Computed values

* SbAsS3 (space group Pnma), Zn on As's site: r2SCAN+rVV10, against HSE06's band edges donor CTL below the CB minimum 1.38 eV, acceptor ionization energy 0.52 eV, depth of the defect's deepest level from the nearer band edge 0.52 eV
* GaAlAsP (space group R3m), interstitial Li: a hydrogen-like model (on r2SCAN's band mass) (remark: a hydrogen-like estimate) donor CTL below the CB minimum 0.02 eV, depth of the defect's deepest level from the nearer band edge 0.02 eV
* X2-Sc₂SiO₅ (space group C2/c), interstitial chlorine atom: r2SCAN, against HSE06's band edges donor CTL below the CB minimum 3.83 eV, acceptor ionization energy 2.59 eV, depth of the defect's deepest level from the nearer band edge 2.59 eV
* triclinic AlGa₇O₁₂ (space group P1̄), interstitial silver atom: a hydrogen-like model (on r2SCAN's band mass) (remark: a hydrogen-like estimate) donor CTL below the CB minimum 0.04 eV
* β′-MoO₃, niobium substitutional on molybdenum: r2SCAN, against HSE06's band edges donor CTL below the CB minimum 1.59 eV, depth of the defect's deepest level from the nearer band edge 1.24 eV, E_A − E_V of the dopant 1.24 eV
* GaTaO4 (space group Pnc2), Ir on Ga's site: r2SCAN, against HSE06's band edges donor CTL below the CB minimum 2.60 eV, acceptor ionization energy 4.65 eV, depth of the defect's deepest level from the nearer band edge 2.49 eV
* tetragonal ZnCdGe₂P₄ (space group I4̄), interstitial bromine atom: r2SCAN, against HSE06's band edges donor CTL below the CB minimum 0.51 eV, depth of the defect's deepest level from the nearer band edge 0.51 eV
* trigonal GaGeO₃ (space group P3̄1m), vanadium substitutional on gallium: r2SCAN, against HSE06's band edges donor CTL below the CB minimum 2.09 eV, depth of the defect's deepest level from the nearer band edge 1.83 eV, defect luminescence band maximum 1.39 eV, classical energy barrier to non-radiative capture at the defect 0.68 eV